Within GGA-PBEsol, Al substituting for Ge in SnGe2SiO8 (space group C2) (1 in 4) is found to have a lattice parameter a of 7.128 Å, a b lattice parameter of 7.135 Å, a unit cell dimension c of 7.374 Å, an average distance from the impurity site to the 4 nearest atoms of 1.751 Å and a relative change in volume per atom of 2.346 %.

BeZn₂F₆ (space group C222, No. 21) was studied in SevenNet-l3i5+D3(BJ) (machine-learned potential), where its maximum phonon frequency at Γ (simulation cell) equals 836.0 1/cm.

B3 aluminum antimonide(110) (d_slab = 6.5 Å) was studied in PBE+D3 (remark: doubtful: it includes the strain energy of another functional's geometry), where its surface formation energy equals 0.76 J/m².

Fe4Ni (space group C2/m) was studied in MACE-MPA-0 (machine-learned potential), where its softest optical mode frequency at q = 0 (negative if unstable) equals 112.2 1/cm.

Within r²SCAN, WMoN₂(110) (space group Pmm2, No. 25) (d_slab = 9.1 Å) is found to have a surface formation energy of 1.82 J/m².

Experimentally, VO2 (P21/c) has a work function of 4.81 eV. Within r²SCAN, the (100) facet of vanadium dioxide(R) (d_slab = 6.8 Å) is found to have a work function Φ of 5.96 eV.

Within GGA-PBEsol, InGaNSb (space group R3m) is found to have a formation energy per atom of 0.10 eV atom⁻¹.

Within GGA-PBEsol, a neutral vacancy on the tin sublattice in SnSi₂O₆ (space group C2, No. 5) (simulation box of 36 atoms) is found to have a M_tot per cell of 4 μB and a maximum local spin moment of 0.667 μB.